First-principles data

* Sc3ReO [R-3c]: r²SCAN density 6.95 g/cm³, energy above competing phases 116 meV/atom, cohesive energy 5.78 eV/atom, states at Fermi level 0.73 per eV per atom
* Ag2CrF8 [P-1]: r²SCAN density 4.99 g/cm³, energy above competing phases 55 meV/atom, cohesive energy 3.40 eV/atom
* Cu1 In3 P2 Te2 [P$\bar{4}$m2]: r²SCAN density 5.39 g/cm³, energy above competing phases 12 meV/atom, cohesive energy 3.16 eV/atom
* Al13 Fe2 [P$\bar{1}$]: r²SCAN density 3.44 g/cm³, energy above competing phases 80 meV/atom, cohesive energy 3.78 eV/atom, states at Fermi level 0.37 per eV per atom
* Li4V3OF11 [P1]: r²SCAN+U density 3.41 g/cm³, energy above competing phases 36 meV/atom
* Te2 Y3 [Pnma]: r²SCAN density 6.04 g/cm³, energy above competing phases -4 meV/atom, cohesive energy 4.63 eV/atom, states at Fermi level 0.38 per eV per atom
* Al1 Fe1 Hf1 [Cmcm]: r²SCAN density 9.21 g/cm³, energy above competing phases 7 meV/atom, cohesive energy 5.27 eV/atom, states at Fermi level 0.40 per eV per atom
* delafossite YCuO2 [R-3m]: r²SCAN density 5.00 g/cm³, energy above competing phases 21 meV/atom, cohesive energy 6.02 eV/atom
* Ru6 Tm5 U1 [Immm]: r²SCAN density 12.61 g/cm³, energy above competing phases -92 meV/atom, states at Fermi level 0.45 per eV per atom
* Sc3AuO [I4/mcm]: r²SCAN density 6.97 g/cm³, energy above competing phases -72 meV/atom, cohesive energy 5.46 eV/atom, states at Fermi level 0.25 per eV per atom
* ThO2 [Fm-3m]: r²SCAN+rVV10 density 10.05 g/cm³, energy above competing phases -372 meV/atom, cohesive energy 8.27 eV/atom; vs expt.: density = 10 g/cm³ (face-centred cubic), cohesive energy = 8.022 eV per atom (heats of formation)
* Pd2 Si3 Y3 [Cmcm]: r²SCAN density 5.96 g/cm³, energy above competing phases 4 meV/atom, cohesive energy 5.33 eV/atom, states at Fermi level 0.30 per eV per atom
* F1 K2 S2 V1 [P2/m]: r²SCAN density 2.08 g/cm³, energy above competing phases 101 meV/atom, cohesive energy 3.98 eV/atom
* Na1 Pb1 Pr1 [P6$_3$/mmc]: r²SCAN density 6.81 g/cm³, energy above competing phases -40 meV/atom, states at Fermi level 0.10 per eV per atom
* Bi1 Cu1 P2 Se6 [R$\bar{3}$]: r²SCAN+rVV10 density 5.33 g/cm³, energy above competing phases 5 meV/atom, cohesive energy 3.22 eV/atom
* ferroelectric lithium tantalate: r²SCAN+D4 density 7.50 g/cm³, energy above competing phases -39 meV/atom; vs expt.: density = 7.45 g/cm³ (trigonal, single crystal, 298 K)
* S1 Se2 Te1 Zn4 [I$\bar{4}$2m]: r²SCAN density 5.17 g/cm³, energy above competing phases 22 meV/atom, cohesive energy 2.81 eV/atom
* Ba2 Sr1 Te7 Th1 [Imm2]: r²SCAN+rVV10 density 6.01 g/cm³, energy above competing phases 52 meV/atom, cohesive energy 4.27 eV/atom
* Al4 Cd1 S1 Sb4 [R3m]: r²SCAN density 4.28 g/cm³, energy above competing phases 9 meV/atom, cohesive energy 3.25 eV/atom
* La3Sb5O12 [I-43m]: r²SCAN density 5.77 g/cm³, energy above competing phases -44 meV/atom, cohesive energy 5.30 eV/atom
* CrB-type ScGa: r²SCAN density 4.78 g/cm³, cohesive energy 4.12 eV/atom, states at Fermi level 0.649 per eV per atom
* In1 N1 Zr3 [Pm$\bar{3}$m]: PBEsol density 7.49 g/cm³, energy above competing phases 64 meV/atom, states at Fermi level 0.79 per eV per atom
* WZ indium(III) phosphide: r²SCAN+rVV10 density 4.75 g/cm³, energy above competing phases -247 meV/atom, cohesive energy 3.44 eV/atom; vs expt.: InP (F-43m): density = 4.8 g/cm³ (given as specific gravity), cohesive energy = 3.48 eV per atom
* MgCr2V2Se8 [Imm2]: r²SCAN density 5.05 g/cm³, energy above competing phases 36 meV/atom, cohesive energy 3.86 eV/atom